Q: What does GGA-PBEsol give for the band of the skeletal bend at Mo bonded to five C and O (mixed with the skeletal bend at C bonded to Mo and O; one mode per cell) at the reacting site after the step Mo(CO)6 → Mo(CO)5* + CO on α-cristobalite SiO2(101) slab bearing 4.9 single silanols (≡Si-OH) per square nanometer of surface (A_cell = 1.6 nm²) (remark: such values missed their lab check in r2SCAN+rVV10; the product may have lower forms)?
A: The harmonic wavenumber is 637 cm-1.

Q: What does r²SCAN+rVV10 give for the band of the bend of OH bonded to two Hf (the highest in wavenumber of 4 such; one mode per cell) at the reacting site after the step O-H* + SiMe3(NMe2) → O-SiMe3* + HNMe2 on hydroxylated m-HfO2(-111) surface (OH coverage: 2.3 nm⁻² terminal, 2.3 nm⁻² bridging) (A_cell = 1.3 nm²) (remark: such values missed their lab check in r2SCAN+rVV10; the product may have lower forms)?
A: The harmonic wavenumber is 1054 cm-1 and the harmonic wavenumber with D in place of H is 765 cm-1.

Task: estimate the rev-vdW-DF2 result for the band of the symmetric C-H stretch of CH3 bonded to N (4 modes per cell) at the reacting site after the step Si-H* + HfCp(NMe2)3 → Si-Hf(C5H5)(NMe2)2* + HNMe2 on (2×1)-reconstructed Si(100) surface with each dimer atom capped by a single H (A_cell = 1.2 nm²) (remark: the product may have lower forms).
Answer: harmonic wavenumber (intensity-weighted mean) 2857 cm-1

Task: estimate the r²SCAN+rVV10 result for a gain peak (mostly the scissor of NH2 bonded to Si) in the infrared difference spectrum (after less before, reacting groups only, field normal to the surface, 20 cm-1 line width) of the step N-H* + MoF6 → N-MoF5* + HF on β-Si3N4(0001) with 6.0 NH2 and 6.0 NH per nm² (1.5 nm² cell) (remark: such values missed their lab check in r2SCAN+rVV10; the product may have lower forms).
Answer: harmonic wavenumber 1558 cm-1